First-principles data

[r²SCAN] Ga2Si2O7 (#14): minimum matching area on Si(001) within 2% lattice mismatch = 207 Å², lattice mismatch strain with Si(001) at the best simple match = 6.7 %
[r2SCAN+rVV10 with HSE06 band edges] single-layer antimonene/Sn(101) (remark: this method failed a lab check: a barrier's change between two contacts, against spectra): Schottky barrier height for electrons = 0.728 eV, Schottky barrier height for holes = 0.741 eV
[GGA-PBEsol] HfZrN2 (001) surface (#123): surface energy per unit area = 1.66 J/m²
[r2SCAN+rVV10] I4/mmm Ba2SnO4(001) on Amm2 BaTiO3(100), fit 3: ideal work of separation = 1.18 J/m², d_min (film–substrate) = 1.83 Å, interface dipole Δ = -2.70 eV
[r2SCAN+rVV10 with HSE06 band edges] ScNiSb(110) (F-43m) deposited on CsBr(110) (Pm-3m): hole barrier from ScNiSb into CsBr = 3.98 eV, electron barrier from CsBr into ScNiSb = -1.23 eV
[r2SCAN+rVV10 with HSE06 band edges] ZrNI/ZrSe2 heterobilayer: electron barrier from ZrSe2 into ZrNI = 0.678 eV
[r2SCAN+rVV10] CuScO2(11-20) (P63/mmc) on top of AgAlS2(101) (I-42d): ideal work of separation = 1.41 J/m², d_min (film–substrate) = 1.79 Å, interface dipole Δ = -2.11 eV
[r2SCAN+rVV10] AcOBr(001) (P4/nmm) on top of InAs(100) (F-43m): ideal work of separation = 0.488 J/m², d_min (film–substrate) = 3.03 Å, interface dipole Δ = -0.00771 eV
[HSE06 with spin–orbit coupling] junction between Ge0.75Si0.25 and Sn0.125Si0.875, strained to Si (001): electron barrier from Ge0.75Si0.25 into Sn0.125Si0.875 = -0.301 eV, hole barrier from Ge0.75Si0.25 into Sn0.125Si0.875 = 0.292 eV, calculated energy gap of Ge0.75Si0.25 = 0.608 eV, calculated energy gap of Sn0.125Si0.875 = 0.600 eV
[r²SCAN] GaN channel with an a-Zr0.9Si0.1O2 dielectric (remark: a learned potential made the glass): mass density of the insulator = 4.92 g/cm3, relative permittivity of the insulating film at optical frequencies = 4.24
[HSE06 with spin–orbit coupling] MgS/ZnS0.3125Se0.6875 on GaAs(001): electron barrier from MgS into ZnS0.3125Se0.6875 = -0.556 eV, hole barrier from MgS into ZnS0.3125Se0.6875 = -1.52 eV, calculated energy gap of MgS = 4.53 eV, calculated energy gap of ZnS0.3125Se0.6875 = 2.45 eV
[r2SCAN+rVV10 with HSE06 band edges] SrHBr(001) (P4/nmm) deposited on RbLaS2(10-14) (R-3m): hole barrier from SrHBr into RbLaS2 = -1.67 eV, electron barrier from RbLaS2 into SrHBr = -0.321 eV
[r2SCAN+rVV10] RuO2(100) (P42/mnm) on top of Nb5Te4(110) (I4/m): ideal work of separation = 1.69 J/m², d_min (film–substrate) = 1.83 Å, work function of RuO2 minus that of Nb5Te4 = 1.87 eV
[r2SCAN+rVV10 with HSE06 band edges] Rh2P(111) (Fm-3m) on a GdNbO4(110) (C2/c) substrate, fit 3 (remark: this method failed a lab check: a barrier's change between two metals on one substrate; 4f levels left out): Schottky barrier height for electrons = 2.27 eV, Schottky barrier height for holes = 2.92 eV
[r2SCAN+rVV10] Fm-3m Ni(111) on I4/mmm In(101): ideal work of separation = 2.57 J/m², d_min (film–substrate) = 2.48 Å, work function of Ni minus that of In = 0.878 eV
[r2SCAN+rVV10] MoSi2(001) (I4/mmm) on top of DyCl3(001) (Cmcm) (remark: this method failed a lab check: work of separation): ideal work of separation = 0.236 J/m²
[r2SCAN+rVV10 with HSE06 band edges] P41212 TeO2(100) on R-3c Al2O3(01-12): hole barrier from TeO2 into Al2O3 = 1.04 eV, electron barrier from Al2O3 into TeO2 = -3.03 eV
[r²SCAN] NbMn2Ni9 (#123): minimum matching area on Si(111) within 2% lattice mismatch = 205 Å², lattice mismatch strain with Si(111) at the best simple match = 7.3 %
[r2SCAN+rVV10 with HSE06 band edges] SiSe2(100) (Ibam) deposited on Si(111) (Fd-3m), fit 3: hole barrier from SiSe2 into Si = -1.14 eV, electron barrier from Si into SiSe2 = 0.404 eV
[r2SCAN+rVV10] Cu(111) (Fm-3m) on top of GeSe(100) (Pnma) (remark: this method failed a lab check: work of separation): ideal work of separation = 1.24 J/m²
[r2SCAN+rVV10] MnPt(110) (P4/mmm) on top of PtS(100) (P42/mmc) (remark: this method failed a lab check: work of separation): ideal work of separation = 2.46 J/m²
[r2SCAN+rVV10] Pnma Ir3Si4(100) on Immm V3B4(001): ideal work of separation = 4.73 J/m², d_min (film–substrate) = 2.06 Å, work function of Ir3Si4 minus that of V3B4 = 0.458 eV
[r2SCAN+rVV10] MgF2(100) (P42/mnm) on top of LaP(100) (Fm-3m): ideal work of separation = 0.451 J/m², d_min (film–substrate) = 2.56 Å, interface dipole Δ = 0.324 eV
[r2SCAN+rVV10] Bi4O7(010) (P-1) on top of NaHoS2(0001) (R-3m): ideal work of separation = 1.44 J/m², d_min (film–substrate) = 2.43 Å, interface dipole Δ = 1.21 eV
[G₀W₀@r2SCAN] InGa3O6 (#2): calculated minimum direct gap minus fundamental gap from G0W0, excluding exciton binding = 0.04 eV
[r2SCAN+rVV10] Na(110) (Im-3m) on top of PtSi(101) (Pnma): ideal work of separation = 1.73 J/m², d_min (film–substrate) = 2.91 Å, work function of Na minus that of PtSi = -2.18 eV
[r2SCAN+rVV10] Ta(110) (Im-3m) on top of LiB3O5(100) (Pna21) (remark: this method failed a lab check: work of separation): ideal work of separation = 1.20 J/m²
[r2SCAN+rVV10 with HSE06 band edges] BeS(111)B (F-43m) deposited on CaZn2P2(0001) (P-3m1): hole barrier from BeS into CaZn2P2 = -1.46 eV, electron barrier from CaZn2P2 into BeS = 1.12 eV
[r2SCAN+rVV10] Ag2F(10-10) (P-3m1) on top of Cu(100) (Fm-3m), fit 3: ideal work of separation = 1.94 J/m², d_min (film–substrate) = 2.03 Å, work function of Ag2F minus that of Cu = 0.495 eV
[r²SCAN] Pt3Ti on top of a-HfO2 (remark: a learned potential made the glass): vacuum work function of the electrode cleaved from the insulator = 4.45 eV, work of adhesion Wad for rigid separation = 2.20 J/m²
[r2SCAN+rVV10 with HSE06 band edges] Sc3InN(100) (Pm-3m) on a Ba2HfS4(001) (I4/mmm) substrate (remark: this method failed a lab check: a barrier's change between two metals on one substrate): Schottky barrier height for electrons = -1.18 eV, Schottky barrier height for holes = 2.81 eV
[r2SCAN+rVV10] Ag(100) (Fm-3m) on top of CdS(100) (F-43m), fit 2 (remark: this method failed a lab check: work of separation): ideal work of separation = 0.964 J/m²